With rev-vdW-DF2, we obtain for cyclo[C(CHCH)CHCHCHCH] adsorbed on Ir(211) a d_min(C–Ir), adsorbate C to surface Ir of 2.09 Å and a longest intra-adsorbate C-C bond length of 1.50 Å.